Hf6Al3CN2 [C2/m] was studied in BEEF-vdW (remark: doubtful), where its excess enthalpy over a mechanical mixture of R-3m Hf2AlN and R-3m Hf2AlC equals -21.19 meV atom⁻¹.